[GGA-PBEsol] GdScTe2 (No. 166): net magnetization = 1.7 μ_B/atom
[SCAN] Ti3Co3Ge2Si (No. 189): calculated VBM–CBM gap = 0.0 eV
[GLLB-SC] Nb2SnO6 (No. 164) (remark: doubtful): conduction-band effective mass = 1.66 m₀
[GGA-PBE] Rb6TlAlO6 (No. 8): ΔH_f = -1.5 eV per atom
[GGA-PBEsol] BaPbFeBiO6 (No. 216), magnetic moments reversed on every other (111) plane: max. atomic spin moment m_s = 2.476 μB
[LDA] W3SnS5Se3 (No. 156), uniaxial [11-20] strain of -4.5%, laterally clamped: DOS within ~0.4 eV of E_F = 0.170 states/eV per atom
[r²SCAN] Pb2Zn2Se2TeS (No. 156): mean atomic volume = 30 Å3/atom
[GGA-PBEsol] MgMnSeTe (Pm), +1% uniaxial strain along [001]: mean atomic volume = 22 Å3/atom
[GGA-PBEsol] MoZrCN (No. 123): bulk elastic modulus = 299 GPa
[HSE06+D4] wurtzite AlN (P63mc): calculated smallest direct gap = 5.382 eV; vs expt.: band gap = 6.1 eV (wurtzite, 0 K)
[EAM (force field)] Ag2Cu2Al (R3m), +2.4% uniaxial strain along [0001]: mean atomic volume = 15 Å3/atom
[GGA-PBE] MgCdZnO3 (No. 44), ε_[100] = +1.5%, uniaxial: E_strained − E_unstrained = 0.848 meV atom⁻¹, uniaxial stress (tension positive) = 1.373 GPa
[r²SCAN] MoSSe, 2D form, +3% in-plane biaxial strain (remark: without LO-TO splitting): highest Γ-point phonon frequency = 427 cm-1
[GGA-PBEsol] Mg2AgZn (Fm-3m), at 8 GPa: mean atomic volume = 16 Å3/atom
[GGA-PBEsol] MnBi2Te4, 2D form: a-axis length = 4.250 Å, average nearest-neighbor distance = 2.952 Å, distance between the outermost atomic planes = 10.77 Å
[GGA-PBE] CoSi2 (cobalt disilicide) (No. 164), at 4 GPa: DOS within ~0.2 eV of E_F = 0.577 states/eV per atom, average Fermi velocity = 4.205 10⁵ m/s
[r2SCAN+rVV10] IrNi3Ge2Si2 (No. 6), +3% (001) biaxial strain, out-of-plane dimension fixed: calculated VBM–CBM gap = 0.0 eV
[r2SCAN+D3(BJ)] LiAgAuSn (No. 216): ΔH_f = -0.3 eV per atom
[PET-MAD-S 1.6 (machine-learned potential)] CuGaW2O8 (No. 3), ε_[001] = -1.2%, uniaxial: E_strained − E_unstrained = 1.012 meV atom⁻¹, uniaxial stress (tension positive) = -2.492 GPa
[r²SCAN] HfZr2N3 (No. 164): mean atomic volume = 12 Å3/atom
[r²SCAN] MgZn5O6 (No. 156), ε_[1-100] = -2%, uniaxial: average strain perpendicular to the loading direction = 0.744 %
[r²SCAN] VS2 (vanadium disulfide), 2D form, -2.4% in-plane biaxial strain: calculated VBM–CBM gap = 0.0 eV
[GGA-PBEsol] BiOBr (bismuthyl bromide) (No. 62), (001) biaxial strain, ε = +0.75%: harmonic average of the effective mass of holes over crystal directions = 1.052 m₀, E_strained − E_unstrained = 0.658 meV atom⁻¹, average in-plane stress (tensile positive) = 0.643 GPa
[PET-OMAD-S (machine-learned potential)] AuCu3Sn4 (No. 187): lowest zone-center optical phonon frequency (negative if imaginary) = 32.21 cm-1